Q: What does r²SCAN give for an ordered alloy with In on 1 of 6 Ga sites in GaN (gallium nitride) (P6_3mc) (wurtzite, charge-neutral Ga5InN6 supercell, space group P31m, uniaxial tension along [0001], other stress components relaxed)?
A: The minimum Ga–N distance at maximum stress among atoms that are neighbors in the unstrained crystal is 1.94 angstrom, the maximum Ga–N bond length at peak stress (bonds as defined in the unstrained crystal) is 2.27 angstrom, the minimum In–N distance at maximum stress among atoms that are neighbors in the unstrained crystal is 2.16 angstrom and the maximum In–N bond length at peak stress (bonds as defined in the unstrained crystal) is 2.30 angstrom.